At the DFT (r2SCAN) level, Sr<sub>23</sub>Hf<sub>4</sub>OsO<sub>32</sub> (Cmmm) shows a shear modulus G of 58 GPa and a modulus of elasticity of 145 GPa.
According to DFT (r2SCAN), FeGa (P6/mmm) has a magnetization M of 0.00 μ_B/atom.